When Hf₂SSe₃ (P-3m1, trigonal) is calculated with PET-OMat-S+D3(BJ) (machine-learned potential), the compression modulus is 38 GPa.

When Mn₂Fe₂Co (Cm, monoclinic) is calculated with MEAM (force field), the compression modulus is 167 GPa.

We ran SevenNet-l3i5+D3(BJ) (machine-learned potential) on InGaAl2O6 (R3) and found that its compression modulus is 200 GPa.

We ran MACE-MPA-0 (machine-learned potential) on FeNiZnSn (P4mm, tetragonal) (remark: doubtful: it relaxed to a cell whose proportions differ from the given one's by over 8%) and found that its compression modulus is 104 GPa.

When Ta₆In₅ (P6₃/mmc, hexagonal) is calculated with SevenNet-0 (machine-learned potential), the compression modulus is 123 GPa.

We ran SevenNet-l3i5 (machine-learned potential) on TaTi2Ge2Si4 (P2) and found that its compression modulus is 145 GPa.

When Cd₆Zn₄S₆TeSe₃ (P1, triclinic) is calculated with PET-OMAD-S (machine-learned potential), the compression modulus is 59 GPa.

When In₂PAs (P3m1, trigonal) is calculated with DFT-PBEsol, the compression modulus is 60 GPa.

We ran SevenNet-l3i5 (machine-learned potential) on sapphire (Al₂O₃) and found that its compression modulus is 229 GPa. Measurements on Al2O3 (R-3c) find a bulk modulus of 254 GPa (corundum, polycrystal, 298 K).

When Nb₂SeS₃Br₄ (Cm, monoclinic) is calculated with PBE+D3(BJ), the compression modulus is 26 GPa.

When In₂Ga₂As₃Sb (Amm2, orthorhombic) is calculated with DFT (LDA), the compression modulus is 61 GPa.

We ran DFT-r2SCAN on TaNb₃C₄ (Pm-3m, cubic) and found that its compression modulus is 319 GPa.

When HfTi₂N₃ (P-3m1, trigonal) is calculated with DFT-PBEsol, the compression modulus is 285 GPa.

We ran DFT-PBEsol on TaMo₃N₄ (P-3m1, trigonal) and found that its compression modulus is 374 GPa.

When WMo3O12 (Pm) is calculated with rVV10, the compression modulus is 61 GPa.

When RhIrO₄ (Cmmm, orthorhombic) is calculated with MACE-MPA-0 (machine-learned potential), the compression modulus is 219 GPa.

When Cd₃Hg₂S₄Se (R3m, rhombohedral) is calculated with MACE-MPA-0+D3(BJ) (machine-learned potential), the compression modulus is 54 GPa.

When YSc₄N₅ (C2/m, monoclinic) is calculated with PET-OMat-S+D3(BJ) (machine-learned potential), the compression modulus is 192 GPa.

We ran PET-OMat-S (machine-learned potential) on Ba₂Ca₅ (C2/m, monoclinic) and found that its compression modulus is 13 GPa.

We ran DFT-PBEsol on InAlPAs (Pmm2, orthorhombic) and found that its compression modulus is 70 GPa.

When TaW₂N₃ (P-6m2, hexagonal) is calculated with PET-OMat-S (machine-learned potential), the compression modulus is 342 GPa.

We ran SevenNet-l3i5 (machine-learned potential) on ScGa₂AlN₄ (Cm, monoclinic) and found that its compression modulus is 207 GPa.

When AgCuAl₂ (P-6m2, hexagonal) is calculated with EAM (force field) (remark: doubtful: it relaxed to a cell whose proportions differ from the given one's by over 8%), the compression modulus is 103 GPa.

When In₄GaPAs₄ (R3m, rhombohedral) is calculated with SevenNet-l3i5 (machine-learned potential), the compression modulus is 51 GPa.

When FeCo₂Ni₂ (I4/mmm, tetragonal) is calculated with PET-OMat-S (machine-learned potential), the compression modulus is 177 GPa.

When In₆Sb₂AsP₃ (P31m, trigonal) is calculated with SevenNet-0 (machine-learned potential), the compression modulus is 41 GPa.

We ran optB88-vdW on NaLiCu₂Se₂ (P4mm, tetragonal) and found that its compression modulus is 45 GPa.

When Al2S3 (R-3c) is calculated with MACE-MPA-0 (machine-learned potential), the compression modulus is 99 GPa.

We ran r²SCAN+D3(BJ) on Ga₄Te₃S (Cm, monoclinic) and found that its compression modulus is 26 GPa.

We ran PET-OMat-S (machine-learned potential) on Fe₂CoNiB₂ (Fmm2, orthorhombic) and found that its compression modulus is 228 GPa.

When YNbO4 (P2/c) is calculated with MACE-MPA-0 (machine-learned potential), the compression modulus is 143 GPa.

We ran PET-OMAD-S (machine-learned potential) on Cd₃ZnTe₂Se₂ (Cmm2, orthorhombic) and found that its compression modulus is 47 GPa.